## ordered Na₀.₂₅Li₀.₇₅Cl in Pm3̄m
PBE results
mean atomic volume: 19 Å3/atom

## bcc niobium metal(111) surface, 4.7 Å thin film
PBEsol results
density of states within about 0.2 eV of the Fermi energy: 0.889 states/eV per atom

## ordered Ge₀.₇₅Sn₀.₂₅ in P3m1, As replacing Ge (next to 1 Ge and 3 Sn), site fraction 1/27
PET-OMAD-S (machine-learned potential) results
energy of substitution: -0.1 eV

## HfZrN2 in Pm, neutral Hf vacancy (site 3 of 3), 24-atom cell
SCAN results
density of states within about 0.4 eV of the Fermi energy: 0.252 states/eV per atom

## In2TeSe in Cm
PBE+D3(BJ) results
mean atomic volume: 32 Å3/atom

## GeO₂ (germanium oxide), (001)-oriented film, with a thickness of about 7 Å
PBEsol results
VBM depth below vacuum: 7.0 eV

## WMoO6 in Pm, sheet, 2 layers
rev-vdW-DF2 results
average nearest-neighbor distance ⟨dNN⟩: 1.787 Å
distance between the outermost atomic planes: 13.56 Å
average spacing between adjacent layers: 7.210 Å

## LiH (lithium hydride) in I4/mmm, at a (001) biaxial strain of -1%
HSE06 results
computed largest energy gap near the Fermi level: 3.811 eV
computed energy separation between the highest filled and lowest empty states: 3.811 eV

## B27 iron monoboride(001) surface, 4.0 Å thin film
PBE results
average nearest-neighbor distance ⟨dNN⟩: 1.866 Å
film thickness (nucleus to nucleus): 2.849 Å
closest atom–atom distance: 1.671 Å

## AgCo(112̄0) surface in P6̄m2, 4.1 Å thin film
PBE results
work function φ: 4.4 eV

## Pd in Fm-3m, (111) surface, 17.9 Å film
PBEsol results
average nearest-neighbor distance ⟨dNN⟩: 2.740 Å
film thickness (nucleus to nucleus): 15.69 Å
closest atom–atom distance: 2.739 Å

## SnTiO₄(100) surface in I4̄m2, 3.8 Å thin film
PBE results
VBM depth below vacuum: 7.8 eV

## marcasite-type osmium diantimonide(100) surface, 6.0 Å thin film
r²SCAN results
work function φ: 4.7 eV

## WNbS₄ in P6̄m2, neutral vacant W site, 24-atom host supercell
GFN1-xTB (tight binding) results
density of states within about 0.4 eV of the Fermi energy: 0.735 states/eV per atom

## CaF2 in Pnma, Ag substituting for Ca, 1 in 8
PBE results
cell length a: 6.041 Å
lattice constant b: 3.600 Å
c: 7.165 Å
doped-site bond distance d_avg, averaged over the 7 nearest neighbours: 2.361 Å
relative change in mean atomic volume: 0.398 %

## 2H-gold(0001) surface, 12.0 Å thin film
LDA results
computed E_gap: 0.0 eV
experiment: bulk Au (Fm-3m): band gap 0 eV (a metal, no gap)

## YCrO₃ (yttrium orthochromite) in Pnma, (100) surface plane, 5.6 Å thin film
PBE results
remark: not the ground state
largest local magnetic moment (spin contribution): 2.717 μB

## AuInSn in R-3m, (11-20) surface, 4.7 Å film
PBEsol results
computed E_gap: 0.0 eV

## CuLiCl₂(112̄0) surface in P3m1, 3.9 Å thin film
PBE results
VBM depth below vacuum: 5.1 eV

## dhcp aluminium(101̄1) surface, 7.8 Å thin film
PBEsol results
work function φ: 3.9 eV
experiment: Al (phase not stated): work function 4.3 eV (typical, very clean surface)

## InGa4AlN6 in P3m1, neutral Ga interstitial, 36-atom cell
PBE+D3 results
total spin magnetic moment of the cell: 1 μB
largest local magnetic moment (spin contribution): 0.266 μB

## InAlS3 in R-3
SevenNet-0 (machine-learned potential) results
remark: without LO-TO splitting
highest phonon wavenumber at q = 0 (without LO–TO splitting): 341 cm^-1

## NiSi, (100) film, about 10 Å thick
PBE results
computed E_gap: 0.0 eV

## Cu3Au-type Ir₃Hf, Ti replacing Hf, site fraction 1/8
LAK results
remark: doubtful: it includes the strain energy of another functional's geometry
energy of substitution: 0.5 eV